Simulation summary

1. SbSe4Te (P2/m): r²SCAN+rVV10 formation energy -0.09 eV/atom